First-principles data

[LC-ωPBE-D3(BJ)/SMD//B3LYP-D4] the aqueous cleavage of the B-O bond of B(OH)2-OSi(OH)3 (a cluster model of borosilicate glass) by NH2OH (by its O), 3 further explicit waters, etchant at 1 mol/L, associative path (remark: this method missed its lab check): Gibbs energy of the product complex relative to the separated reactants (25 °C) = 7.3 kJ/mol